Calculated properties

We ran RPBE//r2SCAN+rVV10 on the reaction SiH4(g) → SiH3* + H* (dissociative adsorption) at two neighbouring atoms of a step's edge (bare Si and bare Si) on stepped silicon (001)-(2×1) surface, nonrebonded SB edge structure, all other surface sites capped by H (4.73 nm² supercell) (remark: not checked against measurements) and found that its ΔE_ads before reaction (negative if bound) is 0.18 eV and its reaction energy relative to the separated reactants is -1.69 eV.